Calculations on gaseous [GaH2Cl]2 with PBE0-D3(BJ) yield a dipole moment of 0.00 D, an ε<sub>HOMO</sub> of -8.42 eV, a computed HOMO-LUMO energy gap of 7.39 eV, a vibrational zero-point energy of 83.6 kJ mol⁻¹, an entropy at 298 K and standard pressure of 370 J/(mol K) and a harmonic vibrational frequency of the most intense IR band of 707 1/cm.